DFT results

Within r²SCAN, tetragonal intermetallic Y2Ni3RhGa4 [P-4m2, #115] is found to have a hyperbolic window width of 0.00 eV and an average imaginary part of the interband relative permittivity (800–2500 nm) of 36.
orthorhombic PbZrO3 (lead zirconium oxide) [Pnma, #62] was studied in r2SCAN shifted to the HSE06 gap, where its static refractive index n(0) equals 2.37, its high-frequency dielectric constant ε∞ equals 5.62, its n at 589 nm equals 2.46, its birefringence Δn at long wavelengths equals 0.024, its Δn(589 nm) equals 0.026 and its Abbe number equals 21. When PbZrO3 (Pbam) is measured, the refractive index is 2.18 (at 589 nm, middle principal value) and the electronic permittivity is 4.8.